First-principles data

## SiMe3(OEt) adsorbed on bare α-MoO3(010), non-dissociative adsorption, θ = 0.77 nm⁻²
r2SCAN+rVV10 results
remark: the gap nearly closes, so it's sensitive to the cell and method; at best metastable, as a reacted form is lower in r2SCAN+rVV10
net Bader charge on the adsorbate: 0.05 e
vacuum level shift on adsorption: -0.20 eV

## HI adsorbed on Ru(0001) precovered with 11.8 O per nm², 1.02 nm² cell
rev-vdW-DF2 results
net Bader charge on the adsorbate: 0.28 e
work function change on adsorption: -0.79 eV
highest harmonic wavenumber of the adsorbate: 2027 cm-1